DFT results

Li<sub>2</sub>GeSe<sub>3</sub> [Imm2], +1% biaxial strain in the (001) plane
functional: rSCAN
energy relative to the unstrained cell: 0.649 meV/atom
mean in-plane stress, positive in tension: 0.471 GPa

Cs<sub>2</sub>BaCaZnSe<sub>4</sub> [Cm], +3% biaxial strain in the (010) plane
functional: PBEsol
energy relative to the unstrained cell: 5.313 meV/atom
mean in-plane stress, positive in tension: 0.764 GPa

rocksalt BaO, +2.4% uniaxial strain along [001]
functional: r2SCAN
energy relative to the unstrained cell: 3.679 meV/atom
uniaxial stress, positive in tension: 2.213 GPa

AgCuHgSnS<sub>4</sub> [I-4], +1% biaxial strain in the (100) plane
functional: r2SCAN
energy relative to the unstrained cell: 0.734 meV/atom
mean in-plane stress, positive in tension: 0.519 GPa

SnGeSi<sub>6</sub> [Pmm2], +3% shear strain between [010] and [001]
functional: PBEsol
energy relative to the unstrained cell: 3.813 meV/atom
shear stress: 1.860 GPa

AlInSbBi [Pmm2], -2.4% biaxial strain in the (010) plane
functional: LDA
energy relative to the unstrained cell: 10.50 meV/atom
mean in-plane stress, positive in tension: -2.131 GPa

chalcopyrite CuBS<sub>2</sub>, +1% uniaxial strain along [110]
functional: PBEsol
energy relative to the unstrained cell: 0.807 meV/atom
uniaxial stress, positive in tension: 1.865 GPa

TiAl3-type VPd<sub>3</sub>, +1.5% shear strain between [100] and [001]
functional: SevenNet-l3i5 (machine-learned potential)
energy relative to the unstrained cell: 0.857 meV/atom
shear stress: 1.246 GPa

RbAg<sub>3</sub>Te<sub>2</sub> [P-3m1], -0.8% biaxial strain in the (0001) plane
functional: rMS-RPBEl
energy relative to the unstrained cell: 0.251 meV/atom
mean in-plane stress, positive in tension: -0.115 GPa

Ga<sub>2</sub>SeS [R3m], +1% biaxial strain in the (0001) plane
functional: PET-OMAD-S+D3(BJ) (machine-learned potential)
energy relative to the unstrained cell: 1.667 meV/atom
mean in-plane stress, positive in tension: 1.256 GPa

In5P2As2Sb [Cm], -0.8% uniaxial strain along [100]
functional: GFN1-xTB (tight binding)
energy relative to the unstrained cell: 0.306 meV/atom
uniaxial stress, positive in tension: -0.432 GPa

Ba<sub>4</sub>BiAsO<sub>8</sub> [Cmmm], -1.5% uniaxial strain along [100]
functional: r2SCAN-L
energy relative to the unstrained cell: 1.712 meV/atom
uniaxial stress, positive in tension: -1.954 GPa

Ga3PSb2 [P3m1], +3% shear strain between [0001] and [11-20]
functional: PET-OMat-S (machine-learned potential)
energy relative to the unstrained cell: 1.929 meV/atom
shear stress: 0.787 GPa

beta-Ga<sub>2</sub>O<sub>3</sub>, -2.4% uniaxial strain along [100], other dimensions held
functional: PBEsol
energy relative to the unstrained cell: 4.649 meV/atom
uniaxial stress, positive in tension: -5.414 GPa

alpha-GeTe, -2.4% biaxial strain in the (10-10) plane, other dimensions held
functional: mBEEF
energy relative to the unstrained cell: 9.931 meV/atom
mean in-plane stress, positive in tension: -2.419 GPa

AgAlS2 [R-3m], -3.6% uniaxial strain along [1-100], other dimensions held
functional: r2SCAN
energy relative to the unstrained cell: 10.54 meV/atom
uniaxial stress, positive in tension: -4.872 GPa

HfPdNi<sub>2</sub>Ge<sub>2</sub> [P4mm], +1% biaxial strain in the (001) plane
functional: PET-OMat-S (machine-learned potential)
energy relative to the unstrained cell: 1.247 meV/atom
mean in-plane stress, positive in tension: 1.409 GPa

CuAl2-type Ta<sub>2</sub>Ni, -1% biaxial strain in the (100) plane
functional: EAM (force field)
energy relative to the unstrained cell: 1.370 meV/atom
mean in-plane stress, positive in tension: -1.425 GPa

Ba<sub>2</sub>SeH<sub>2</sub> [I4/mmm], +1% biaxial strain in the (100) plane, other dimensions held
functional: r2SCAN+D3(BJ)
energy relative to the unstrained cell: 1.369 meV/atom
mean in-plane stress, positive in tension: 0.903 GPa

Ti<sub>2</sub>CSi [P6<sub>3</sub>/mmc], +1% biaxial strain in the (0001) plane
functional: PET-MAD-S 1.6 (machine-learned potential)
energy relative to the unstrained cell: 1.945 meV/atom
mean in-plane stress, positive in tension: 2.411 GPa

Mo<sub>2</sub>CrMn<sub>3</sub> [R-3m], +0.5% biaxial strain in the (0001) plane
functional: MACE-MPA-0 (machine-learned potential)
energy relative to the unstrained cell: 0.672 meV/atom
mean in-plane stress, positive in tension: 1.667 GPa

CdAs<sub>2</sub> [I4<sub>1</sub>22], -2.4% uniaxial strain along [110], other dimensions held
functional: r2SCAN
energy relative to the unstrained cell: 4.233 meV/atom
uniaxial stress, positive in tension: -2.051 GPa

Zr<sub>4</sub>GeSi [I422], -3% biaxial strain in the (100) plane
functional: MACE-MPA-0 (machine-learned potential)
energy relative to the unstrained cell: 25.48 meV/atom
mean in-plane stress, positive in tension: -7.164 GPa

LaCuSnS<sub>3</sub> [P2<sub>1</sub>/m], -1% biaxial strain in the (001) plane
functional: r2SCAN
remark: doubtful: it relaxed to a cell whose proportions differ from the given one's by over 8%
energy relative to the unstrained cell: 0.657 meV/atom
mean in-plane stress, positive in tension: -0.424 GPa

tetragonal BaO<sub>2</sub> [I4/mmm], -4.5% biaxial strain in the (110) plane, other dimensions held
functional: r2SCAN
energy relative to the unstrained cell: 49.96 meV/atom
mean in-plane stress, positive in tension: -11.80 GPa

LiInSSe [I2<sub>1</sub>2<sub>1</sub>2<sub>1</sub>], +3% uniaxial strain along [100]
functional: r2SCAN+D3(BJ)
energy relative to the unstrained cell: 1.685 meV/atom
uniaxial stress, positive in tension: 0.784 GPa

Nb<sub>2</sub>FePtSn<sub>2</sub> [I-42d], +3% biaxial strain in the (100) plane, other dimensions held
functional: r2SCAN+rVV10
energy relative to the unstrained cell: 39.18 meV/atom
mean in-plane stress, positive in tension: 10.40 GPa

InGaZnO<sub>4</sub> [R3m], +2% uniaxial strain along [0001]
functional: PBEsol
energy relative to the unstrained cell: 2.601 meV/atom
uniaxial stress, positive in tension: 3.617 GPa

InAlSb2 [P3m1], -2.25% biaxial strain in the (0001) plane
functional: PBEsol
energy relative to the unstrained cell: 10.89 meV/atom
mean in-plane stress, positive in tension: -2.501 GPa

NaK<sub>2</sub>RbBr<sub>4</sub> [P2/m], ε<sub>biax</sub> = +3% in the (001) plane
functional: rev-vdW-DF2
energy relative to the unstrained cell: 4.568 meV/atom
mean in-plane stress, positive in tension: 0.607 GPa

Zn<sub>4</sub>SeS<sub>2</sub>Te [I-4], +2% biaxial strain in the (100) plane, other dimensions held
functional: Stillinger-Weber (force field)
energy relative to the unstrained cell: 10.08 meV/atom
mean in-plane stress, positive in tension: 3.403 GPa

ScGaAl2N4 [R3m], +2.25% biaxial strain in the (0001) plane
functional: PBEsol
energy relative to the unstrained cell: 13.27 meV/atom
mean in-plane stress, positive in tension: 8.108 GPa